| compound | case | method | remark | integrated absorption intensity A gained per cell, as for one IR line of equal height [km/mol] |
|---|---|---|---|---|
| otherwise H-covered Si(001)-2×1 | gain peak (mostly the scissor of BH2 bonded to Ge and Si) in the infrared difference spectrum (after less before, reacting groups only, field normal to the surface, 20 cm-1 line width) of the step BH3(g) → BH2* + H* (at the two atoms of one dimer (bare Si and bare Ge)), 2.4 nm² cell | r2SCAN+rVV10 | not checked against measurements; this method's intensities are noisy on Si and Ge, and weak ones by twofold or more; the product may have lower forms | 8.8 |
| α-cristobalite SiO2(101) with 4.9 single silanols per nm² | gain peak (mostly the rock of CH3 bonded to N) in the infrared difference spectrum (after less before, reacting groups only, field normal to the surface, 20 cm-1 line width) of the step O-H* + HfCp(NMe2)3 → O-Hf(C5H5)(NMe2)2* + HNMe2, 1.6 nm² cell | r2SCAN+rVV10 | not checked against measurements; the product may have lower forms | 8.3 |